Calculated properties

[r2SCAN] H at the Σ5 symmetric tilt grain boundary on the (310) plane with [001] tilt axis in fcc Cu, solute coverage of one atom per 0.81 nm² (remark: this method missed its lab check): segregation energy from an interstitial site in bulk Cu (negative if bound) (most stable site) = -0.23 eV
[r2SCAN] oxygen at the coincidence-lattice interface between the (001) faces of Cu and TiN, substituting at the Cu site of greatest compression, areal density one solute per 0.83 nm², 13:9 cell matching, rotation angle 33.7°, TiN in-plane strains of 1.5% and 1.5% (remark: not checked against measurements; an idealized interface, with no sites tried inside the TiN): segregation energy from an interstitial site in bulk Cu (negative if bound) = -0.54 eV
[r2SCAN] O segregant at the Ta-terminated Cu(111)/WC-type TaN(0001) coincidence interface, one impurity atom per 0.66 nm², near-coincidence match of 4:3 surface cells, in-plane rotation 30°, misfit accommodated by straining TaN -0.6% and -0.6% (remark: not checked against measurements; an idealized interface, with no sites tried inside the TaN): segregation energy from an interstitial site in bulk Cu (negative if bound) (most stable site) = -2.80 eV